{"compound": "the gas-phase dissociative electron attachment e⁻ + WOF2 → WOF + F⁻", "method": "ωB97M-V//ωB97X-D3(BJ)", "remark": "not checked against measurements", "thermochemical threshold energy at 0 K [eV]": 2.87}
{"compound": "the gas-phase ion-pair formation e⁻ + PFCl → PCl⁺ + F⁻ + e⁻", "method": "r²SCAN-D4//ωB97X-D3(BJ)", "remark": "not checked against measurements", "thermochemical threshold energy at 0 K [eV]": 10.86}
{"compound": "the gas-phase dissociative electron attachment e⁻ + AlMe2(SiCl3) → AlMe2 + SiCl3⁻", "method": "B2GP-PLYP-D3(BJ)//ωB97X-D3(BJ)", "remark": "not checked against measurements", "thermochemical threshold energy at 0 K [eV]": 0.33}
{"compound": "gas-phase dissociative electron attachment e⁻ + BCl2(OEt) → BCl(OEt) + Cl⁻", "method": "CCSD(T)//ωB97X-D3(BJ)", "remark": "not checked against measurements", "thermochemical threshold energy at 0 K [eV]": 1.60}